Task: estimate the r2SCAN+rVV10 result for the reaction [C2F3O2]* + HfCp(NMe2)3 → NMe2* + [C2F3O2]Hf(C5H5)(NMe2)2* (HfCp(NMe2)3 = (cyclopentadienyl)tris(dimethylamido)hafnium) at a full inhibitor layer of CF3COOH (bound by CF3COOH → C2O2F3* + ½ H2; 6.3 per nm²) on bare Ru(0001) (1.57 nm² cell) (remark: not checked against measurements; a surface atom is drawn up, over an unknown barrier; from a constrained structure, not a true saddle).
Answer: ETS − E(separated reactants) 7.08 eV